First-principles data

1. tetragonal (P42/nmc) ZrO2 with Ba on 6.25% of the cation sites and Mo on 6.25% of the cation sites, stress-free, one quasi-random Zr28Ba2Mo2O64 cell: r2SCAN+rVV10 (remark: the tetragonal cell is distorted, and is tetragonal only on average) effective CN of O 2.9, mean bond length around O 2.112 Å
2. monoclinic HfO2 [P2_1/c], substitutional cobalt impurity at the hafnium site (Co_{Hf}), total magnetization (μB): 3 for q = +2, 2 for q = +1, metastable minimum for q = +1: r2SCAN (remark: the same atoms are lower as another defect; the spin is unsure; one charge would lose its carrier to a band; the host also self-traps holes; such energies were too low in their lab check) Franck-Condon photoionization energy for hole release from charge +2 0.44 eV
3. amorphous In-Ga-Zn oxide (In:Ga:Zn = 1:1:2), O atom (bonded to 2 In and 2 Zn; 3.07 Å from the defect) at an O vacancy (charge +2; the missing O was bonded to 1 In and 3 Zn; nearest metals In at 2.1 Å, Zn at 2.3 Å, Zn at 2.5 Å, Zn at 2.8 Å and Ga at 3.4 Å): r2SCAN (remark: not checked against measurements; a learned potential made the glass; without the cell's charged background, about 0.2 eV higher per unit of positive charge; with the core hole its sign may differ) initial-state O 1s core-level binding energy shift relative to the O average in the defect-free film -0.23 eV, ΔEB(O 1s, initial state) with respect to the same site in the defect-free cell -0.07 eV
4. short-circuited W(110)/Pca2_1-Hf0.5Zr0.5O2(001)/W(110) heterostructure, 8 cation planes thick, ordered alloy, bcc W strained to fit the film, abrupt single-domain model, polarization counted from cubic fluorite, with 1/2 O removed and 1/2 N added for each outermost cation at its top interface: LDA on r2SCAN+rVV10 geometries (remark: not checked against measurements; such voltages were far off in lab checks, mostly with the wrong sign) built-in bias from the top-minus-bottom electron barrier difference at zero electric displacement -0.23 V
5. corundum (Al2O3), hydrogen interstitial paired with a substitutional magnesium impurity at the aluminum site (H_{i}–Mg_{Al}), charge +1, spin 1/2, about C1 symmetry, nucleus: Mg with 6 O at 1.89 to 2.22 Å, part of the defect, 3.34 Å from the atom with the most spin: PBEsol on HSE06 geometries (remark: this charge is never the stable one; the isotropic part lacks core polarization) isotropic part of the ²⁵Mg hyperfine tensor 0.03 MHz, anisotropic ²⁵Mg hyperfine coupling constant b (A∥ = a + 2b) -0.09 MHz
6. (2×1)-reconstructed Si(100) surface with each dimer capped by one OH and one H and all OH on the same side of the row, band of the rock of CH2 bonded to C and N (mixed with the rock of CH3 bonded to C; the lower in wavenumber of 2 such; 3 modes per cell) at the reacting site after the step O-H* + Hf(NEtMe)4 → O-Hf(NEtMe)3* + HNEtMe, slab model with a cell area of 1.2 nm²: r2SCAN+rVV10 (remark: the product may have lower forms) contribution of the assigned motion to the band 45 %
7. bare Mo(110), tricarbonyl(cycloheptatriene)molybdenum adsorbed on a full inhibitor layer of butanethiol (bound by BuSH → C4H9S* + ½ H2; 5.9 per nm²), less one molecule per cell,, 1.54 nm² cell, gas at 10 Pa: transition-state theory on r2SCAN+rVV10 (remark: not checked against measurements; with estimated vibrations) log10 θeq of the intact molecule at 250 °C, neglecting reactions -8.8
8. wurtzite AlN [P63mc], Zr on Al's site, net spin 0 μB at charge +1 and 1 μB at charge 0: DD-r2SCAN mass-weighted structural difference ΔQ = (Σ mi ΔR_i²)^½ between charge states +1 and 0 1.73 amu^½ Å, largest shift in atomic position between the relaxed +1 and 0 charge states 0.15 Å
9. a-InGaZnO4, In atom (neighbours O at 2.09, 2.10, 2.18, 2.18 and 2.21 Å; nearest metal Zn at 3.26 Å; 4.86 Å from the defect) at an O vacancy (charge +1; the missing O was bonded to 2 In and 1 Ga; nearest metals In at 2.1 Å, In at 2.2 Å, Ga at 3.0 Å, In at 3.2 Å and Ga at 3.5 Å): r2SCAN (remark: not checked against measurements; a learned potential made the glass; it may ionize in a larger cell; this method's Ga and In couplings were 30 to 70% too small in two measured radicals; the isotropic part lacks core polarization; this form is never the stable one in HSE06) a_iso(¹¹⁵In) 259 MHz, principal hyperfine parameter Aii of ¹¹⁵In (smallest in magnitude) 253 MHz, A_mid(¹¹⁵In) (hyperfine principal value of intermediate magnitude) 254 MHz, principal ¹¹⁵In hyperfine coupling constant of greatest magnitude 269 MHz
10. SrTiO3 [Pm-3m], cubic perovskite, (001)[110] shear, remaining stress components relaxed: PBEsol (remark: in r2SCAN the structure is unstable, or nearly so, even before it's strained) true (Cauchy) shear stress when sheared by 1.4% 1.60 GPa, true (Cauchy) shear stress when sheared by 3.5% 4.01 GPa, true (Cauchy) shear stress when sheared by 7% 8.02 GPa, true (Cauchy) shear stress when sheared by 10.5% 12.0 GPa, true (Cauchy) shear stress when sheared by 14% 16.0 GPa, true (Cauchy) shear stress when sheared by 17.5% 20.0 GPa
11. TaN [P-6m2], B migration by the interstitial mechanism, at rest B takes a site of N and pushes that atom out, in the fastest direction, within the (001) plane: r2SCAN + harmonic transition-state theory (remark: not checked against measurements; the path seems to pass a lower site, so the real barrier is higher; most of the impurity would be trapped at vacancies, so a measured diffusivity would be lower; reaching this path from the most stable site may cost more) log₁₀ D (D in m²/s) at 100 °C -15.0, log₁₀ D (D in m²/s) at 400 °C -11.3, log₁₀ D (D in m²/s) at 800 °C -9.7, apparent activation energy of the diffusion coefficient at 400 °C 0.60 eV, log10 of the diffusion pre-exponential factor D0 (m²/s) at 400 °C -6.8
12. metal/barrier/metal stack of bcc W(110), 11 atomic planes of Ta-terminated NaCl-structure TaN(111), and bcc W(110), lowest layer named first, shared in-plane supercell holding 6:5:6 surface cells, peak strain 1.3%, angle between close-packed rows across the lower interface 19°, across the upper 19°: r2SCAN (remark: an idealized interface) interplanar separation across the lower W/TaN interface 2.40 Å, minimum W-N distance at the interface between the lower W and the TaN 3.66 Å, minimum W-Ta distance at the interface between the lower W and the TaN 2.64 Å
13. hafnon (HfSiO4), silicon vacancy (V_{Si}), spin-polarized, total moment 3 μB at charge state +1 and 2 μB at charge state 0: HSE06 (remark: the same atoms are lower as another defect; the spin is unsure; such values missed their lab check) relaxation energy in charge state +1, from the equilibrium geometry of charge state 0 1.42 eV, Huang–Rhys factor in charge state +1, starting from the geometry of charge state 0 44, accepting-mode phonon energy ħΩ for charge state +1, along the +1/0 configuration coordinate 28 meV, relaxation energy in charge state 0, from the equilibrium geometry of charge state +1 1.38 eV, Huang–Rhys factor in charge state 0, starting from the geometry of charge state +1 37, accepting-mode phonon energy ħΩ for charge state 0, along the +1/0 configuration coordinate 32 meV
14. reaction IrF6(g) + 3 chd(g) → Ir(s) + 3 C6H6(g) + 6 HF(g), chd: 1,3-cyclohexadiene: optB88-vdW//rev-vdW-DF2 (remark: this method missed its lab check, putting depositions too far uphill) electronic contribution to the reaction energy -6.27 eV, reaction free energy at 200 °C with each gas at 1 bar -9.68 eV, reaction free energy at 300 °C with each gas at 1 bar -10.34 eV, reaction free energy at 400 °C with each gas at 1 bar -11.01 eV
15. S substituting for Sc at the coincidence interface of Al3Sc(111) with N-terminated WC-type TaN(0001), substitutional at the Sc site under greatest compression, 0.87 nm² per solute, 1:4 supercell matching, rotation 0°, in-plane strain in TaN of -1.6% and -1.6%: r2SCAN (remark: not checked against measurements; an idealized interface, with no sites tried inside the TaN; the solute relaxes over 1 Å off that site) E_seg relative to a substitutional site in bulk Al3Sc (negative if bound) -0.39 eV
16. tetragonal (P42/nmc) HfO2 with Er on 6.25% of the cation sites and compensating vacancies on 1.56% of the O sites, stress-free, one quasi-random Hf30Er2O63 cell: HSE06 on r2SCAN+rVV10 geometries (remark: not checked against measurements; 4f levels left out) top of the occupied states relative to that of the polar Pca2_1 phase, anion-aligned -0.10 eV, conduction band minimum relative to that of the polar Pca21 phase (aligned at the anions) 1.04 eV
17. diamond-cubic Ge, substitutional iron (Fe_{Ge}), total magnetization (μB): 2 for q = 0, 3 for q = -1, metastable minimum for q = -1: DD-r2SCAN (remark: the spin is unsure; may be a broken-symmetry spin state; a lower electronic state was found; depends on the cell's size; such values missed their lab check) emission linewidth at 0 K for electron capture by the 0 charge state 0.05 eV, emission bandwidth at 0 K for hole capture by a center of charge -1 0.02 eV
18. breaking of the Si-C bond by H2O attack on Si(OH)2F-CH3 (a molecular model of low-k organosilicate) in aqueous media, microsolvated by 3 additional waters, in pure water, direct adduct-free channel: PBE0-D3(BJ)/SMD//B3LYP-D4 (remark: this method missed its lab check; the change with temperature is unreliable) base-10 logarithm of the per-bond Eyring rate (s⁻¹) in neat water at 80 °C -15.0, base-10 logarithm of the per-bond Eyring rate (s⁻¹) in neat water at 160 °C -11.6
19. unmodified tungsten (110), ordered monolayer of the alcohol C18H38O (R-OH → RO* + ½ H2, R = octadecyl), grafting density 4.04 molecules/nm², 2 per simulation cell: optB88-vdW on rev-vdW-DF2 geometries (remark: not checked against measurements; noisy by about 0.05 eV) bare-substrate work function 5.07 eV
20. bilayer ZrSe2 in antiparallel alignment as it slides from the AbC AcB to the AbC BaC configuration, in-plane lattice strained -4% along both axes, site letters run upward, cations lowercase and anions uppercase: LDA (remark: not checked against measurements; rough, as the gap is nearly or fully closed) electrostatic potential step change (top − bottom, in vacuum) -73.4 mV, 2D switchable OOP polarization (half the absolute change in dipole moment per area) 0.325 pC/m, E_barrier for interlayer sliding 11.39 meV per unit cell, area-normalised energy barrier to interlayer sliding 1.037 meV/Å^2, maximum interlayer shear stress 253 MPa
21. the aqueous cleavage of the Si-O bond of Si(OSiH3)2F-OSiH3 (a cluster model of SiO2) by water (helped by HF), 3 further explicit waters, etchant at 1 mol/L, associative path: PBE0-D3(BJ)/SMD//B3LYP-D4 (remark: this method missed its lab check) reactant-complex free energy at 25 °C, referenced to the free reactants 30.2 kJ/mol, ΔG_TS1 relative to the sum of the isolated reactants (Si–O bond making, T = 25 °C) 62.6 kJ/mol, ΔG(separated reactants → intermediate adduct) at 25 °C 52.3 kJ/mol, free energy of the second transition state (Si–O bond breaking and 3 hydrogen transfers) with respect to the isolated reactants at 25 °C 70.0 kJ/mol, ΔG of the product complex vs. separated reactants (25 °C) 36.3 kJ/mol
22. VSi2 [P6222], interstitial H, another low site, H next to 2 V and 2 Si, 1.62 Å from the nearest ideal Si site: r2SCAN (remark: not checked against measurements) E − E_ref (no ZPE, ref. = most stable site in r2SCAN, with H adjacent to 2 V + 2 Si) 0.22 eV
23. bare GaN(10-10) with an in-plane strain of +3.0%, neutral O atom on N's site, 1.40 nm² simulation cell: RPBE//r2SCAN+rVV10 (remark: r2SCAN+rVV10 missed its lab check; includes a rearrangement of the surface; may include the trapping of the dopant's carrier) segregation energy from the sixth to the fourth atomic layer, negative if favourable 0.05 eV
24. HfNiAl [P-62m], r2SCAN-relaxed structure: r2SCAN + spin-orbit coupling + Boltzmann transport with a constant relaxation time (remark: the same calculation in r2SCAN missed its lab check on Hall coefficients for a constant mean free path; so anisotropic that a polycrystal's value can lie far from the mean) weak-field ordinary Hall coefficient at 295 K with the magnetic field along the a axis 0.501 ×10⁻¹⁰ m³/C, ordinary part of the weak-field Hall coefficient at 295 K for H//c (RH < 0 if electron-like) 41.2 ×10⁻¹⁰ m³/C, ordinary Hall coefficient R0 in the weak-field limit at 295 K, averaged over directions (negative for electron-like carriers) 14.1 ×10⁻¹⁰ m³/C
25. bare (100) face of Al, recoil ejection of Al from the surface, kick 25° from the outward normal at a random open azimuth to the Al atom, which has 8 Al-Al bonds to the surface and is outermost, 1.27 nm² cell at 0 K: r2SCAN mean length of its Al-Al bonds to the surface (before the kick) 2.83 Å, net Bader charge of the kicked aluminum atom prior to recoil 0.03 e, mean Bader charge on the bonded Al neighbors before the kick 0.00 e
26. interstitial H near the interface of amorphous ZrO2 on amorphous Al2O3, 2.2 Å into the amorphous Al2O3 from interface 1, bonded to 1 O at charge +1, bonded to 1 Al at charge -1: TASK (remark: one site in one model; the same calculation in HSE06 missed its lab check) Et − Ev (+1/-1), a-ZrO2 3.92 eV
27. gaseous CF2, name: difluorocarbene: B2GP-PLYP-D3(BJ)//ωB97X-D3(BJ) (remark: not checked against measurements) VDE of the anion 0.86 eV
28. OsSi [Pm-3m], jump of one host Si atom into a neighboring Si vacancy, 2.94 Å jump with fractional vector 1, 0, 0: PBEsol (remark: not checked against measurements) activation barrier for the jump 2.10 eV
29. rupture of the Si–N linkage of SiF3–NHSiH3 (a molecular model of silicon nitride) by HF and H3O⁺ acting together in water, reactants plus 3 explicit H2O, preformed etchant complex conc. 1 M, associative mechanism: ωB97M-V/C-PCM//B3LYP-D4 (remark: this method missed its lab check; in ωB97M-V/SMD it lies below a neighboring minimum, so is no barrier from that side) free energy of the hydrogen-transfer transition state TS2 with respect to the isolated reactants at 25 °C 41.4 kJ/mol
30. gas-phase oxidative addition of Si2H6 to Rh(CH2CHCH2)(CO)2 to form Rh(CH2CHCH2)(SiH3)2(CO)2: ωB97X-D3(BJ) activation entropy ΔS‡ at 298 K and 1 bar for the singlet pathway from isolated reactants -173.7 J/(mol K), ZPE correction to the singlet barrier height measured from the isolated reactants 6.9 kJ/mol
31. OsAl [Pm-3m], 0.2 atomic percent excess osmium: RPBE + transition-state theory with r2SCAN vibrations (remark: the same calculation in r2SCAN missed its lab check on diffusion in compounds; a lower path may exist; uses lower magnetic states in which it wasn't relaxed) Arrhenius activation energy of the mass-transport diffusion coefficient of complete formula units (not a tracer coefficient) at 300 °C 4.56 eV, log10[Df.u. (cm² s⁻¹)] for net mass transport of complete formula units, not tracer diffusion, at 100 °C -61.2, log10[Df.u. (cm² s⁻¹)] for net mass transport of complete formula units, not tracer diffusion, at 300 °C -39.8, log10[Df.u. (cm² s⁻¹)] for net mass transport of complete formula units, not tracer diffusion, at 400 °C -33.9
32. baddeleyite (ZrO2), substitutional tellurium impurity at the oxygen site (Te_{O}), O site with 3 Zr ligands, mean bond length 2.09 Å, net spin moment 1 μB when the charge is +3 and 0 μB when it is +2, metastable geometry at charge +3: HSE06 (remark: it has rearranged away from the named sites; one charge is never the lowest (negative U); the host also self-traps holes; such values missed their lab check) emission bandwidth at 0 K for hole capture by a center of charge +2 0.48 eV